| Compound | Symmetry | Theory | Average nearest-neighbor distance around Sr (CN = 16) [Å] |
|---|---|---|---|
| monoclinic ordered SrZn0.5Cd1.5AlSi | C2 | r2SCAN | 3.487 |
| orthorhombic ordered Ba0.5Sr0.5Mg2AuAg | Amm2 | r2SCAN | 3.660 |